{"compound": "Mg3Mn2O8", "space_group": "Cmce", "method": "r2SCAN+U", "average Bader volume of Mg [Å3]": 4.6, "average Bader volume of Mn [Å3]": 7.5, "average Bader volume of O [Å3]": 13.9}
{"compound": "Ba2Sr8Ir", "space_group": "C2/m", "method": "r2SCAN", "average Bader volume of Ba [Å3]": 47.0, "average Bader volume of Sr [Å3]": 56.4, "average Bader volume of Ir [Å3]": 57.7}
{"compound": "Ta3WMo4", "space_group": "No. 123", "method": "r2SCAN", "average Bader volume of Ta [Å3]": 15.3, "average Bader volume of W [Å3]": 17.0, "average Bader volume of Mo [Å3]": 17.1}
{"compound": "GdYCu2O2Te2", "space_group": "No. 99", "method": "r2SCAN", "average Bader volume of Gd [Å3]": 15.9, "average Bader volume of Y [Å3]": 14.0, "average Bader volume of Cu [Å3]": 14.2, "average Bader volume of O [Å3]": 13.1, "average Bader volume of Te [Å3]": 32.9}
{"compound": "Sc6Si5", "space_group": "No. 72", "method": "r2SCAN", "average Bader volume of Sc [Å3]": 11.6, "average Bader volume of Si [Å3]": 27.7}
{"compound": "BiCdNpO6", "space_group": "No. 163", "method": "r2SCAN", "average Bader volume of Bi [Å3]": 18.0, "average Bader volume of Cd [Å3]": 14.7, "average Bader volume of Np [Å3]": 13.2, "average Bader volume of O [Å3]": 14.7}
{"compound": "Na3UV2S6", "space_group": "C2/m", "method": "r2SCAN", "average Bader volume of Na [Å3]": 9.0, "average Bader volume of U [Å3]": 18.7, "average Bader volume of V [Å3]": 10.9, "average Bader volume of S [Å3]": 28.3}
{"compound": "NaGaWO5", "space_group": "No. 15", "method": "r2SCAN", "average Bader volume of Na [Å3]": 9.0, "average Bader volume of Ga [Å3]": 8.8, "average Bader volume of W [Å3]": 8.5, "average Bader volume of O [Å3]": 15.2}
{"compound": "Tl4PbTe3", "space_group": "No. 140", "method": "r2SCAN+rVV10", "average Bader volume of Tl [Å3]": 28.9, "average Bader volume of Pb [Å3]": 27.1, "average Bader volume of Te [Å3]": 38.6}
{"compound": "SrBi3O4I3", "space_group": "No. 107", "method": "r2SCAN+rVV10", "average Bader volume of Sr [Å3]": 17.1, "average Bader volume of Bi [Å3]": 20.5, "average Bader volume of O [Å3]": 13.6, "average Bader volume of I [Å3]": 41.5}
{"compound": "Y3Au2In2", "space_group": "No. 65", "method": "r2SCAN", "average Bader volume of Y [Å3]": 17.3, "average Bader volume of Au [Å3]": 26.1, "average Bader volume of In [Å3]": 33.2}
{"compound": "ScTiS3", "space_group": "No. 12", "method": "r2SCAN", "average Bader volume of Sc [Å3]": 9.9, "average Bader volume of Ti [Å3]": 9.5, "average Bader volume of S [Å3]": 26.1}
{"compound": "Cs4U3NpS12", "space_group": "Im-3m", "method": "r2SCAN+rVV10", "average Bader volume of Cs [Å3]": 34.5, "average Bader volume of U [Å3]": 18.1, "average Bader volume of Np [Å3]": 19.1, "average Bader volume of S [Å3]": 29.9}
{"compound": "trilayer nickelate Nd4Ni3O10", "space_group": "No. 14", "method": "r2SCAN+U", "average Bader volume of Nd [Å3]": 15.9, "average Bader volume of Ni [Å3]": 7.4, "average Bader volume of O [Å3]": 11.7}
{"compound": "C9H10N4S2", "space_group": "No. 2", "method": "r2SCAN+rVV10", "average Bader volume of C [Å3]": 9.9, "average Bader volume of H [Å3]": 5.7, "average Bader volume of N [Å3]": 14.6, "average Bader volume of S [Å3]": 26.3}
{"compound": "Ba2Cu3O4F2", "space_group": "No. 139", "method": "r2SCAN+U", "average Bader volume of Ba [Å3]": 24.0, "average Bader volume of Cu [Å3]": 10.4, "average Bader volume of O [Å3]": 12.7, "average Bader volume of F [Å3]": 15.2}
{"compound": "Ca6GaGe2", "space_group": "Immm", "method": "r2SCAN", "average Bader volume of Ca [Å3]": 18.2, "average Bader volume of Ga [Å3]": 58.0, "average Bader volume of Ge [Å3]": 42.8}
{"compound": "C8H4Cl2CuN2S4", "space_group": "No. 12", "method": "r2SCAN+rVV10", "average Bader volume of Cu [Å3]": 11.6, "average Bader volume of C [Å3]": 9.7, "average Bader volume of N [Å3]": 11.7, "average Bader volume of H [Å3]": 4.8, "average Bader volume of S [Å3]": 24.6, "average Bader volume of Cl [Å3]": 29.9}
{"compound": "HfO2", "space_group": "No. 18", "method": "r2SCAN", "average Bader volume of Hf [Å3]": 9.7, "average Bader volume of O [Å3]": 11.4}
{"compound": "RbAcSn2Br8", "space_group": "P-1", "method": "r2SCAN+rVV10", "average Bader volume of Rb [Å3]": 29.0, "average Bader volume of Ac [Å3]": 25.9, "average Bader volume of Sn [Å3]": 26.6, "average Bader volume of Br [Å3]": 41.5}
{"compound": "C15H12FN3O2", "space_group": "No. 2", "method": "r2SCAN+rVV10", "average Bader volume of C [Å3]": 9.3, "average Bader volume of H [Å3]": 5.8, "average Bader volume of O [Å3]": 15.9, "average Bader volume of N [Å3]": 17.3, "average Bader volume of F [Å3]": 15.6}
{"compound": "BaSrAuGe2Si", "space_group": "No. 69", "method": "r2SCAN", "average Bader volume of Ba [Å3]": 27.0, "average Bader volume of Sr [Å3]": 20.4, "average Bader volume of Au [Å3]": 31.0, "average Bader volume of Ge [Å3]": 26.6, "average Bader volume of Si [Å3]": 24.1}
{"compound": "Lu(CH3ON)2(HCO2)3", "space_group": "No. 5", "method": "r2SCAN", "average Bader volume of N [Å3]": 16.6, "average Bader volume of H [Å3]": 4.6, "average Bader volume of Lu [Å3]": 11.6, "average Bader volume of C [Å3]": 6.2, "average Bader volume of O [Å3]": 15.2}
{"compound": "KYbGeSe4", "space_group": "No. 4", "method": "r2SCAN+rVV10", "average Bader volume of K [Å3]": 22.0, "average Bader volume of Yb [Å3]": 15.8, "average Bader volume of Ge [Å3]": 14.6, "average Bader volume of Se [Å3]": 35.5}